the decomposition of HCOOH* to CHOH* + O* over Ru(10-15) in the presence of coadsorbed cyclopentadienyl (Cp) at 1.8 nm⁻² (simulation cell of 1.69 nm² in the surface plane) was studied in optB88-vdW//rev-vdW-DF2 (remark: the same calculation in rev-vdW-DF2 missed its lab check on clean surfaces' barriers; any barrier to entering the layer is left out), where its transition-state energy referenced to the vapor-phase reactant equals -0.43 eV.